AlN(10-10), with one OH on each top Al and one H on each top N, Cl atom (bonded to Si; one of 4 alike) of intact adsorbed SiCl4, coverage 1.08 per nm²
functional: HSE06 ΔSCF on r²SCAN+rVV10 geometries
remark: its lab check passed, but had no case like this; the surface is metastable, as it has a lower form; at best metastable, as a reacted form is lower
binding energy Eb of the chlorine 2p3/2 level with respect to the vacuum level of the surface without adsorbates (calibrated to one measured line): 203.15 eV

H-containing B_Si complex near the interface of HfO2/SiO2 on Si0.75Ge0.25(001) coherently strained to Si, interface 1 (upper (001) face of Si0.75Ge0.25 under SiO2), 0.0 Å into Si0.75Ge0.25
functional: HISS
remark: one site in one model; not checked against measurements
binding energy of H relative to a free H atom (positive if bound), charge state 0 before and after binding: 3.26 eV
binding energy of H in the p-type limit (EF at the Si0.75Ge0.25 VBM, free-atom reference, positive if bound): 3.26 eV
binding energy with respect to free atomic hydrogen for a mid-gap Fermi level in Si0.75Ge0.25 (positive means favourable): 3.26 eV
energy released on binding a free H atom with the Fermi level at the bottom of the Si0.75Ge0.25 conduction band: 2.69 eV

the gas-phase ligand exchange MoH2(EtCp)2 + Zn(C2H5)2 → MoH(C2H5)(EtCp)2 + ZnH(C2H5)
functional: ωB97X-D3(BJ)
ΔS of reaction at 1 bar and 298 K: -35.2 J/(mol K)
ΔZPVE from reactants to products: 1.1 kJ mol⁻¹

amorphous-phase InGaZnO4, O atom (neighbours Ga at 1.87 Å (which has 3 O), In at 2.04 Å (5 O), In at 2.27 Å (5 O), Zn at 2.31 Å (4 O); 2.82 Å from the defect) at an O vacancy holding one H (charge 0; as H on metal; the missing O was bonded to 3 In and 1 Zn; nearest metals Zn at 1.8 Å, In at 2.2 Å, In at 2.4 Å, In at 2.6 Å and Zn at 3.0 Å)
functional: LAK on r²SCAN geometries
remark: a learned potential made the glass; it may ionize in a larger cell; this form is never the stable one in HSE06
s-orbital spin population in the atom's PAW sphere: 0.009 electrons
np↑ − np↓ within the atomic PAW sphere: 0.073 electrons

the reaction SiClI* → SiCl* + I* on Si/Ti-terminated Ti5Si3(0001)
functional: rev-vdW-DF2
remark: the program warned about an electronic state; further bonds break past the saddle
d(Si–I) at the transition state for the bond being cleaved: 3.35 Å
magnitude of the TS imaginary frequency with the slab atoms held fixed: 42 cm-1
total net Bader charge of the adsorbed species in the TS geometry: -0.91 e
ZPE difference between transition state and initial state: -0.02 eV

quartz-type germanium(IV) oxide, fluorine-for-oxygen substitution paired with an aluminum-for-germanium substitution, charge -1, spin 1/2, about C1 symmetry, nucleus: O with 2 Ge at 1.73 to 1.79 Å, 1.79 Å from the atom with the most spin, the lower in isotropic coupling's size of 2 such
functional: r²SCAN on HSE06 geometries
remark: this charge is never the stable one
¹⁷O nuclear quadrupole coupling e²Qq/h: -6.95 MHz
N↑ − N↓ in the atom's Voronoi cell: 0.087 electrons

Ti2CN (I4_1/amd, no. 141), vacancy-assisted nickel migration, alloy with ordered site occupancy, diffusing atom at a Ti lattice site, forming a pair with a missing Ti atom
functional: r²SCAN
nickel Bader net charge in the minimum-energy state: 0.90 e
magnetic moment of Ni in the lowest-energy state: 1.19 μ_B
relaxation volume in the lowest-energy state: -2.7 Å^3
minimum Ni-C distance in the ground state: 2.05 Å
minimum Ni-N distance in the ground state: 2.20 Å

the aqueous reaction S(O)2(OH)(OOH) + GeH(GeH3)3 → H2SO4 + Ge(OH)(GeH3)3, undissociated molecules at 1 mol/L in pure water, no explicit solvent
functional: PBE0-D3(BJ)/SMD//B3LYP-D4
remark: checked against only a few measurements
Gibbs free energy of reaction at 25 °C: -365.7 kJ mol⁻¹

Co(CO)4(ads) on (Al,Co)-terminated CoAl(110) with H preadsorbed at 4.4 nm⁻², surface cell area 0.91 nm²
functional: optB88-vdW//rev-vdW-DF2
remark: the same calculation in rev-vdW-DF2 missed its lab check on clean surfaces; it may split as it lands; an adsorbed state may be short-lived
change in E_ads with respect to the pristine surface (positive = less strongly bound): 0.10 eV

surface Al(CH3)3 splitting into Al(CH3)2 and CH3, all adsorbed, on Al-terminated θ-CuAl2(001) precovered with 2.2 hfac per nm², 1.83 nm² cell, hfac: hexafluoroacetylacetonate
functional: rev-vdW-DF2
remark: this method puts whole depositions too far uphill; the layer rearranges into a lower form than its reference; the surface itself rearranges; the layer has a lower arrangement that the search missed; the search may have missed a lower arrangement of the layer
reaction energy E_rxn, non-interacting separate adsorbates: -0.46 eV

(NH2 + H)/GaN(10-10) (1 NH2 per top Ga site, 1 H per top N site), etch step *NH + HBr(g) → Br (held as an anion, near the surface but with no covalent bond to it) + *NH-H (HBr splitting its H-Br bond), 0.99 nm² surface cell
functional: r²SCAN+rVV10
remark: charges from the smooth valence density
total Bader charge of the gas-derived atoms in the adsorbed product state: -0.33 e

the transition state of the gas-phase protolysis Sn(OH)Cl3 + H2O → Sn(OH)2Cl2 + HCl, singlet path
functional: ωB97X-D3(BJ)
interatomic distance R(Sn-Cl) of the cleaving bond: 2.91 Å
MBO(Sn–Cl) for the breaking bond: 0.36
interatomic distance R(H-O) of the cleaving bond: 1.28 Å
MBO(H–O) for the breaking bond: 0.34
forming Sn–O bond length: 2.03 Å
Mayer bond order (MBO) of the Sn–O bond being formed: 0.71